Simulation summary

formula, system, functional, remark, result
Re at the Σ5 (310)[001] symmetric tilt grain boundary in bcc Mo, one solute atom per 0.78 nm², r²SCAN, not checked against measurements, free-surface segregation energy from a substitutional site in bulk Mo (negative if bound) (solute at its most stable site on either fracture surface) 0.00 eV
pseudomorphic Ru on Ag(111), 3 monolayers, r2SCAN+rVV10, -, work function 4.84 eV; shortest distance from the first layer to substrate Ag 2.85 Å; Bader charge per atom of the first layer -0.02 e; magnitude of the top layer's Hirshfeld spin moment per atom 0.00 μB; top layer's d-band centre relative to the Fermi level -1.43 eV